When AlN (Fm-3m) is calculated with r²SCAN, the CBM effective mass is 0.42 m₀.
We ran r2SCAN+rVV10 on CsKBe2Cl6 (C2/c) and found that its hole effective mass along a direction 2° from [101] is 2.1 m₀, its hole eff. mass (b direction) is 2.6 m₀ and its hole effective mass along a direction 14° from [10−1] is 23 m₀.
We ran r²SCAN on ordered AgTa0.5Nb0.5O3 (P2_12_12) and found that its E above hull is 10 meV/atom, its E_coh is 5.87 eV atom⁻¹, its mass density is 7.99 g/cm^3 and its formation energy per atom including spin-orbit coupling is -2.150 eV atom⁻¹.
When Ti13Co8Al9 (R3m) is calculated with r²SCAN, the occupation n_3d per Ti atom is 2.9, the occupied Ti 3d band centre relative to E_F is -1.94 eV, the occupation n_3d per Co atom is 7.9, the occupied Co 3d band centre relative to E_F is -2.21 eV, the occupation n_3p per Al atom is 2.6 and the occupied Al 3p band centre relative to E_F is -3.13 eV.